Compound  Symmetry  Case  Theory  Remark  Result
Ge2BiGaTe5  #160  fixed Ge2BiSbTe5 cell  rev-vdW-DF2  -  near-Fermi-level density of states (DOS, window half-width ≈ 0.2 eV) 0.313 states/eV per atom
FeCo2Si  #225  -  DFT-LDA  doubtful  near-Fermi-level density of states (DOS, window half-width ≈ 0.2 eV) 1.164 states/eV per atom; spin polarisation near the Fermi level -64.55 %
NbLaBa2O6  #12  -  SevenNet-0+D3(BJ) (machine-learned potential)  -  bulk modulus 120 GPa
TiK3F7  #127  -  PET-MAD-S 1.6 (machine-learned potential)  without LO-TO splitting  maximum zone-center phonon frequency (no LO-TO splitting) 634 cm^-1
InLiC12  #191  -  GGA-PBE  -  near-Fermi-level density of states (DOS, window half-width ≈ 0.4 eV) 0.246 states/eV per atom; second-order elastic constant C11 570.5 GPa; second-order elastic constant C12 91.32 GPa; second-order elastic constant C13 2.36 GPa; second-order elastic constant C33 -0.30 GPa; second-order elastic constant C44 0.00 GPa
InGa3P4  P3m1  -  r²SCAN  -  crystal density 4.314 g/cc; mean distance to the closest neighbouring atom 2.390 Å; cell parameter a 3.917 Å; c-axis length 25.95 Å; P-site bond length averaged over the 4 nearest neighbours 2.412 Å
In4Se3S  #160  at p = 4 GPa  PBE+D3(BJ)  -  cell parameter a 3.916 Å; c-axis length 46.71 Å; crystal density 5.849 g/cc; mean distance to the closest neighbouring atom 2.592 Å; shortest In–X distance (X in the first shell) 2.525 Å; longest In–X distance (X = first-shell neighbor) 2.735 Å
AuPb4  Ccce  -  GGA-PBEsol  -  average volume per atom 28.2 Å^3/atom